First-principles data

With PET-MAD-S 1.6 (machine-learned potential), we obtain for a neutral Au vacancy in Ba2AuSi (space group R3m) (28-atom cell, from the pure elements) a formation enthalpy of 1.85 eV.

With HSE06, we obtain for a neutral hafnium vacancy (V(Hf)) in HfLaRh₂ (space group P4/mmm) (32-atom cell, μi = μi(pure element)) (remark: doubtful: it includes the strain energy of another functional's geometry) a formation enthalpy of 3.64 eV.

With PBEsol, we obtain for a neutral niobium vacancy (V(Nb)) (site 1 of 2) in Nb₃O₁₀Sr₄ (space group I4/mmm) (34-atom cell, μi = μi(pure element)) a formation enthalpy of 2.80 eV.

With mBEEF, we obtain for a neutral oxygen vacancy (V(O)) (next to 1 Mg, 2 Sn and 1 Zn) in MgO₈Sn₂Zn₃ (space group C2/m) (28-atom cell, μi = μi(pure element)) (remark: doubtful: it includes the strain energy of another functional's geometry) a formation enthalpy of 4.84 eV.

Calculations on a neutral carbon interstitial defect (Cᵢ) in AlLaZn (space group C2/m) (24-atom cell, μi = μi(pure element)) with r2SCAN+SOC (remark: doubtful: it includes the strain energy of another functional's geometry) yield a formation enthalpy of 0.90 eV.

With HSE06, we obtain for a neutral Co vacancy in SrCo2Ga2 (space group I4/mmm) (25-atom cell, from the pure elements) (remark: doubtful: it includes the strain energy of another functional's geometry) a formation enthalpy of -0.22 eV.

Calculations on a neutral titanium self-interstitial (Tiᵢ) in In₂O₅Ti (space group Cmcm) (32-atom cell, μi = μi(pure element)) with SevenNet-0 (machine-learned potential) yield a formation enthalpy of -1.57 eV.

Calculations on a neutral zirconium vacancy (V(Zr)) in SZr₂ (space group P6₃/mmc) (S-rich case, periodic cell with 24 atoms) with PET-OMat-S (machine-learned potential) yield a formation enthalpy of 1.06 eV.

With r2SCAN+D3(BJ)-ATM, we obtain for a neutral nitrogen vacancy (V(N)) (site 1 of 2) in As₅In₈N₃ (space group I4̄m2) (32-atom cell, μi = μi(pure element)) a formation enthalpy of 0.61 eV.

Calculations on a neutral Ti vacancy in TiAu2Sn (space group P4/mmm) (32-atom cell, from the pure elements) with PBEsol yield a formation enthalpy of 1.23 eV.

Calculations on a neutral niobium antisite on the iridium site (Nb(Ir)) in IrNb₂Rh (space group P4/mmm) (32-atom cell, μi = μi(pure element)) with HSE06 (remark: doubtful: it includes the strain energy of another functional's geometry) yield a formation enthalpy of 1.61 eV.

Calculations on a neutral hydrogen interstitial defect (Hᵢ) in C₄FeHgN₄S₄ (space group I4̄) (28-atom cell, μi = μi(pure element)) with r2SCAN (remark: doubtful: it includes the strain energy of another functional's geometry) yield a formation enthalpy of 0.49 eV.

With optPBE-vdW, we obtain for a neutral La-on-Sr antisite in Sr2LaCu9 (space group C2/m) (36-atom cell, from the pure elements) (remark: doubtful: it includes the strain energy of another functional's geometry) a formation enthalpy of -0.28 eV.

With PBEsol, we obtain for a neutral tungsten antisite on the vanadium site (W(V)) in VW₃ (space group Fm3̄m) (W-rich case, periodic cell with 32 atoms) a formation enthalpy of -0.10 eV.

With PET-OMat-S (machine-learned potential), we obtain for a neutral sulfur vacancy (V(S)) (site 2 of 5) in Hf₃S₅Te₃Zr (space group Pm) (24-atom cell, μi = μi(pure element)) (remark: doubtful: it includes the strain energy of another functional's geometry) a formation enthalpy of 3.60 eV.

With r2SCAN, we obtain for a neutral oxygen vacancy (V(O)) (site 2 of 6) in B₂Cd₃O₆ (space group P1̄) (44-atom cell, μi = μi(pure element)) a formation enthalpy of 5.03 eV.

With vdW-DF2, we obtain for a neutral zinc vacancy (V(Zn)) (12-fold site) in CaZn₂ (space group P6₃/mmc) (Zn-rich case, periodic cell with 36 atoms) (remark: doubtful: it includes the strain energy of another functional's geometry) a formation enthalpy of 1.29 eV.

Calculations on a neutral oxygen vacancy (V(O)) (2-fold site) in ClEuO₃Se (space group Pnma) (24-atom cell, μi = μi(pure element)) with PBEsol yield a formation enthalpy of 1.69 eV.

With PBEsol, we obtain for a neutral Ga vacancy (site 3 of 3) in In4Ga3PAs6 (space group P1) (28-atom cell, from the pure elements) a formation enthalpy of 3.20 eV.

With SOGGA, we obtain for a neutral phosphorus vacancy (V(P)) (site 3 of 7) in Al₃GaIn₃P₇ (space group Cm) (42-atom cell, μi = μi(pure element)) (remark: doubtful: it includes the strain energy of another functional's geometry) a formation enthalpy of 3.71 eV.

With r2SCAN, we obtain for a neutral gallium vacancy (V(Ga)) (site 7 of 7) in Ga₇InPSb₇ (space group Cm) (32-atom cell, μi = μi(pure element)) (remark: doubtful) a formation enthalpy of 2.33 eV.

With PET-OMat-S (machine-learned potential), we obtain for a neutral copper antisite on the vanadium site (Cu(V)) in Cu₃S₄V (space group I4̄2m) (32-atom cell, μi = μi(pure element)) a formation enthalpy of 2.73 eV.

With r2SCAN, we obtain for a neutral O interstitial in Mg8In (space group I4/mmm) (27-atom cell, Mg-rich) a formation enthalpy of -4.23 eV.

With PBEsol, we obtain for a neutral aluminum vacancy (V(Al)) (8-fold site) in Al₃Cu₂Ir₂Ru₃ (space group P1̄) (30-atom cell, μi = μi(pure element)) a formation enthalpy of 4.26 eV.